Simulation summary

Compound; Symmetry; Method; Result
Sr₂ZrNbO₆; P4/mmm; optB88-vdW; volume per atom 14.0 Å³/atom
RhCo3; Pm-3m; DFT-PBE; bulk modulus K 199 GPa